Relaxed structures from a DFT study of CH3CHI adsorbed on Ru(0001) precovered with 1.3 dmpd per nm²

They can include metastable forms and reference structures, such as a clean host or a free molecule. Learned potentials proposed many of the starting structures, and made any amorphous part.

A slab (C16H26IRu100), relaxed in rev-vdW-DF2 with the first 50 atoms held:
143
Lattice="13.5531 0 0 -6.7765 11.7373 0 0 0 25" pbc="T T F"
Ru 0 1.565 6
Ru 2.711 1.565 6
Ru 5.421 1.565 6
Ru 8.132 1.565 6
Ru 10.842 1.565 6
Ru -1.355 3.912 6
Ru 1.355 3.912 6
Ru 4.066 3.912 6
Ru 6.777 3.912 6
Ru 9.487 3.912 6
Ru -2.711 6.26 6
Ru 0 6.26 6
Ru 2.711 6.26 6
Ru 5.421 6.26 6
Ru 8.132 6.26 6
Ru -4.066 8.607 6
Ru -1.355 8.607 6
Ru 1.355 8.607 6
Ru 4.066 8.607 6
Ru 6.776 8.607 6
Ru -5.421 10.955 6
Ru -2.711 10.955 6
Ru 0 10.955 6
Ru 2.711 10.955 6
Ru 5.421 10.955 6
Ru 1.355 0.782 8.138
Ru 4.066 0.782 8.138
Ru 6.777 0.782 8.138
Ru 9.487 0.782 8.138
Ru 12.198 0.782 8.138
Ru 0 3.13 8.138
Ru 2.711 3.13 8.138
Ru 5.421 3.13 8.138
Ru 8.132 3.13 8.138
Ru 10.843 3.13 8.138
Ru -1.355 5.477 8.138
Ru 1.355 5.477 8.138
Ru 4.066 5.477 8.138
Ru 6.777 5.477 8.138
Ru 9.487 5.477 8.138
Ru -2.711 7.825 8.138
Ru 0 7.825 8.138
Ru 2.711 7.825 8.138
Ru 5.421 7.825 8.138
Ru 8.132 7.825 8.138
Ru -4.066 10.172 8.138
Ru -1.355 10.172 8.138
Ru 1.355 10.172 8.138
Ru 4.066 10.172 8.138
Ru 6.777 10.172 8.138
Ru 6.778 3.911 10.25
Ru -0.006 1.561 10.279
Ru 2.709 1.559 10.275
Ru 5.412 1.564 10.284
Ru 8.138 1.578 10.251
Ru 10.845 1.563 10.268
Ru -1.347 3.912 10.275
Ru 1.359 3.904 10.262
Ru 4.061 3.912 10.266
Ru 9.486 3.905 10.279
Ru -2.704 6.256 10.28
Ru 0.004 6.256 10.259
Ru 2.713 6.255 10.259
Ru 5.43 6.263 10.271
Ru 8.126 6.254 10.264
Ru -4.062 8.613 10.271
Ru -1.361 8.614 10.281
Ru 1.354 8.605 10.271
Ru 4.07 8.601 10.289
Ru 6.784 8.614 10.273
Ru -5.427 10.948 10.254
Ru -0.001 10.941 10.274
Ru -2.709 10.952 10.276
Ru 2.708 10.955 10.278
Ru 5.426 10.953 10.288
Ru 6.747 0.744 12.332
Ru 12.207 0.782 12.335
Ru -0.018 3.098 12.328
Ru 2.734 3.134 12.315
Ru 10.882 3.147 12.323
Ru -1.359 5.448 12.321
Ru 4.086 5.489 12.314
Ru 6.733 5.479 12.336
Ru 9.527 5.46 12.331
Ru 5.423 7.802 12.331
Ru -1.325 10.165 12.33
Ru 4.105 10.162 12.326
Ru 1.353 0.817 12.364
Ru 4.057 0.802 12.356
Ru 9.502 0.763 12.382
Ru 5.387 3.132 12.356
Ru 8.143 3.155 12.446
Ru 1.365 5.4 12.372
Ru -2.697 7.795 12.351
Ru -0.005 7.839 12.361
Ru 2.724 7.817 12.363
Ru 8.133 7.787 12.416
Ru -4.018 10.194 12.438
Ru 1.388 10.199 12.404
Ru 6.736 10.172 12.361
C 2.631 0.026 14.128
H 7.044 0.956 14.239
C 8.102 1.421 14.231
C 6.828 3.551 14.194
C -4.149 7.264 14.18
H 5.861 2.961 14.327
H -3.121 7.731 14.309
C -5.223 9.543 14.336
H 1.627 0.526 14.354
C 9.114 0.418 14.515
C 1.318 5.219 14.454
C 8.256 8.095 14.536
H 7.344 10.065 14.478
C 1.831 10.754 14.469
H 3.436 0.667 14.555
C 8.055 2.842 14.561
H 9.424 6.26 14.638
C -4.05 10.363 14.56
H 6.716 4.542 14.659
I 1.283 7.496 14.726
H 0.328 4.979 14.875
H 2.577 10.066 14.895
H 3.425 5.082 15.003
H 0.86 10.613 14.98
H 10.841 1.588 15.216
H 2.494 3.58 15.152
H -1.981 10.4 15.183
H 10.037 3.459 15.251
C 2.444 4.676 15.306
H 7.031 6.496 15.335
H 6.229 8.081 15.287
H 4.252 11.571 15.28
C 10.306 0.653 15.422
C 7.192 7.575 15.467
C -2.956 10.029 15.544
C 8.984 3.49 15.562
H 8.707 4.545 15.695
H -2.858 8.957 15.749
H 2.296 4.856 16.386
H 9.992 0.644 16.484
H 8.897 2.995 16.545
H 7.483 7.756 16.52
H -3.173 10.531 16.505

A slab (C16H26IRu100), relaxed in rev-vdW-DF2 with the first 50 atoms held:
143
Lattice="13.5531 0 0 -6.7765 11.7373 0 0 0 25" pbc="T T F"
Ru 0 1.565 6
Ru 2.711 1.565 6
Ru 5.421 1.565 6
Ru 8.132 1.565 6
Ru 10.842 1.565 6
Ru -1.355 3.912 6
Ru 1.355 3.912 6
Ru 4.066 3.912 6
Ru 6.777 3.912 6
Ru 9.487 3.912 6
Ru -2.711 6.26 6
Ru 0 6.26 6
Ru 2.711 6.26 6
Ru 5.421 6.26 6
Ru 8.132 6.26 6
Ru -4.066 8.607 6
Ru -1.355 8.607 6
Ru 1.355 8.607 6
Ru 4.066 8.607 6
Ru 6.776 8.607 6
Ru -5.421 10.955 6
Ru -2.711 10.955 6
Ru 0 10.955 6
Ru 2.711 10.955 6
Ru 5.421 10.955 6
Ru 1.355 0.782 8.138
Ru 4.066 0.782 8.138
Ru 6.777 0.782 8.138
Ru 9.487 0.782 8.138
Ru 12.198 0.782 8.138
Ru 0 3.13 8.138
Ru 2.711 3.13 8.138
Ru 5.421 3.13 8.138
Ru 8.132 3.13 8.138
Ru 10.843 3.13 8.138
Ru -1.355 5.477 8.138
Ru 1.355 5.477 8.138
Ru 4.066 5.477 8.138
Ru 6.777 5.477 8.138
Ru 9.487 5.477 8.138
Ru -2.711 7.825 8.138
Ru 0 7.825 8.138
Ru 2.711 7.825 8.138
Ru 5.421 7.825 8.138
Ru 8.132 7.825 8.138
Ru -4.066 10.172 8.138
Ru -1.355 10.172 8.138
Ru 1.355 10.172 8.138
Ru 4.066 10.172 8.138
Ru 6.777 10.172 8.138
Ru 8.134 1.585 10.25
Ru 6.777 3.919 10.248
Ru -0.005 1.562 10.282
Ru 2.717 1.561 10.277
Ru 5.405 1.565 10.286
Ru 10.841 1.574 10.266
Ru -1.347 3.917 10.274
Ru 1.363 3.905 10.262
Ru 4.058 3.916 10.271
Ru 9.485 3.908 10.282
Ru 8.123 6.245 10.28
Ru -2.711 6.261 10.252
Ru -0.001 6.256 10.258
Ru 2.716 6.254 10.258
Ru 5.425 6.26 10.282
Ru -4.05 8.606 10.257
Ru -1.361 8.615 10.278
Ru 1.356 8.609 10.267
Ru 4.07 8.61 10.275
Ru 6.771 8.613 10.266
Ru -5.414 10.947 10.272
Ru -2.713 10.947 10.277
Ru -0.002 10.946 10.283
Ru 2.7 10.961 10.281
Ru 5.414 10.956 10.259
Ru 1.358 0.811 12.32
Ru 4.063 0.778 12.335
Ru 6.732 0.757 12.336
Ru 12.199 0.804 12.322
Ru -0.015 3.102 12.331
Ru 2.722 3.087 12.33
Ru 10.892 3.134 12.326
Ru -1.365 5.458 12.312
Ru 4.084 5.498 12.32
Ru 9.523 5.48 12.345
Ru 0.02 7.843 12.349
Ru 5.425 7.805 12.325
Ru 8.093 7.822 12.327
Ru -1.358 10.185 12.33
Ru 4.086 10.163 12.316
Ru 9.496 0.772 12.377
Ru 5.382 3.127 12.363
Ru 8.15 3.163 12.44
Ru 1.375 5.398 12.37
Ru 6.751 5.488 12.354
Ru 2.73 7.828 12.356
Ru -4.111 10.178 12.425
Ru 1.382 10.205 12.404
Ru 6.754 10.202 12.377
Ru -2.679 7.819 12.453
H 7.011 1.019 14.242
C 8.072 1.477 14.229
C 6.815 3.619 14.166
H 8.267 8.051 14.221
C -4.416 8.82 14.231
H 5.84 3.038 14.318
C -3.057 6.729 14.317
C 1.381 5.2 14.444
H 9.537 6.15 14.385
C 9.084 0.469 14.508
C 7.145 10.26 14.494
C 1.796 10.805 14.466
C 8.033 2.899 14.559
H 6.714 4.619 14.625
C -3.143 8.162 14.554
C -4.929 10.131 14.56
I 1.369 7.496 14.705
H -2.236 6.204 14.819
H 0.399 4.975 14.891
H 6.594 9.397 14.903
H 2.536 10.119 14.904
H 6.781 11.192 14.947
H 3.498 5.063 14.958
H 0.819 10.67 14.966
H 2.564 3.565 15.138
H -1.753 9.744 15.142
H 10.819 1.628 15.206
H -3.155 11.243 15.248
H 2.095 0.399 15.279
H 10.012 3.501 15.267
C 2.519 4.662 15.281
H 4.215 11.608 15.281
C 10.277 0.698 15.416
C -4.228 11.146 15.441
C -2.159 8.79 15.514
C 8.956 3.544 15.566
H 8.686 4.602 15.691
H -1.313 8.113 15.679
H 2.391 4.854 16.362
H 9.963 0.697 16.478
H 8.855 3.053 16.549
H -2.644 8.979 16.488
H -4.38 10.882 16.506

A slab (C16H26IRu100), relaxed in rev-vdW-DF2 with the first 50 atoms held:
143
Lattice="13.5531 0 0 -6.7765 11.7373 0 0 0 25" pbc="T T F"
Ru 0 1.565 6
Ru 2.711 1.565 6
Ru 5.421 1.565 6
Ru 8.132 1.565 6
Ru 10.842 1.565 6
Ru -1.355 3.912 6
Ru 1.355 3.912 6
Ru 4.066 3.912 6
Ru 6.777 3.912 6
Ru 9.487 3.912 6
Ru -2.711 6.26 6
Ru 0 6.26 6
Ru 2.711 6.26 6
Ru 5.421 6.26 6
Ru 8.132 6.26 6
Ru -4.066 8.607 6
Ru -1.355 8.607 6
Ru 1.355 8.607 6
Ru 4.066 8.607 6
Ru 6.776 8.607 6
Ru -5.421 10.955 6
Ru -2.711 10.955 6
Ru 0 10.955 6
Ru 2.711 10.955 6
Ru 5.421 10.955 6
Ru 1.355 0.782 8.138
Ru 4.066 0.782 8.138
Ru 6.777 0.782 8.138
Ru 9.487 0.782 8.138
Ru 12.198 0.782 8.138
Ru 0 3.13 8.138
Ru 2.711 3.13 8.138
Ru 5.421 3.13 8.138
Ru 8.132 3.13 8.138
Ru 10.843 3.13 8.138
Ru -1.355 5.477 8.138
Ru 1.355 5.477 8.138
Ru 4.066 5.477 8.138
Ru 6.777 5.477 8.138
Ru 9.487 5.477 8.138
Ru -2.711 7.825 8.138
Ru 0 7.825 8.138
Ru 2.711 7.825 8.138
Ru 5.421 7.825 8.138
Ru 8.132 7.825 8.138
Ru -4.066 10.172 8.138
Ru -1.355 10.172 8.138
Ru 1.355 10.172 8.138
Ru 4.066 10.172 8.138
Ru 6.777 10.172 8.138
Ru 8.139 1.58 10.246
Ru 6.779 3.918 10.249
Ru 0.008 1.558 10.288
Ru 2.713 1.556 10.269
Ru 5.417 1.569 10.288
Ru 10.843 1.566 10.266
Ru -1.346 3.914 10.275
Ru 1.361 3.901 10.261
Ru 4.058 3.912 10.273
Ru 9.487 3.913 10.272
Ru -2.711 6.263 10.278
Ru 0.007 6.256 10.263
Ru 2.711 6.256 10.262
Ru 5.43 6.265 10.276
Ru 8.126 6.268 10.269
Ru -4.077 8.608 10.294
Ru -1.361 8.613 10.271
Ru 1.355 8.606 10.27
Ru 4.067 8.6 10.28
Ru 6.777 8.604 10.264
Ru 0.002 10.941 10.273
Ru -5.42 10.954 10.27
Ru -2.709 10.953 10.272
Ru 2.704 10.956 10.276
Ru 5.419 10.959 10.273
Ru 4.095 0.792 12.323
Ru 6.753 0.753 12.329
Ru 12.189 0.79 12.325
Ru -0.023 3.112 12.329
Ru 2.735 3.111 12.317
Ru 10.884 3.148 12.321
Ru -1.382 5.467 12.321
Ru 4.077 5.481 12.318
Ru 6.751 5.489 12.343
Ru 9.522 5.477 12.318
Ru -2.674 7.806 12.322
Ru 5.417 7.79 12.327
Ru -1.332 10.16 12.32
Ru 4.088 10.167 12.317
Ru 6.725 10.153 12.315
Ru 1.347 0.76 12.394
Ru 9.506 0.763 12.385
Ru 5.392 3.145 12.359
Ru 8.152 3.162 12.429
Ru 1.37 5.395 12.38
Ru -0.011 7.834 12.371
Ru 2.731 7.822 12.366
Ru -4.037 10.174 12.394
Ru 1.383 10.206 12.408
Ru 8.141 7.821 12.489
H 7.054 1.022 14.246
C 8.115 1.471 14.242
C 6.859 3.614 14.182
H 5.891 3.037 14.341
C 9.116 0.456 14.521
C 8.088 2.899 14.543
C 1.333 5.214 14.455
C 1.816 10.796 14.472
C 1.383 0.41 14.552
H 6.764 4.617 14.635
C 8.493 7.456 14.622
C 8.155 8.846 14.572
C -4.272 9.8 14.571
H 6.278 10.052 14.588
C -4.269 11.225 14.649
H 4.028 1.069 14.657
I 1.285 7.51 14.721
H 0.398 0.038 14.842
H -4.02 7.175 14.828
H 0.345 4.982 14.883
H -3.323 9.342 14.882
H 2.549 10.099 14.905
H 1.584 1.382 15.021
H 3.441 5.105 15.01
H 0.84 10.666 14.975
H 7.754 6.778 15.059
C 6.815 9.256 15.147
H -2.124 11.177 15.09
C 3.785 0.109 15.17
H 10.881 1.577 15.213
H 10.106 3.415 15.198
H 2.529 3.595 15.171
H 6.13 8.395 15.181
C 2.463 4.691 15.314
H 4.215 11.555 15.338
C 10.304 0.673 15.439
C 9.058 3.582 15.477
H 8.889 4.668 15.456
H 3.636 0.375 16.234
H 6.963 9.646 16.173
H 2.309 4.88 16.392
H 9.976 0.713 16.496
H 8.913 3.23 16.515
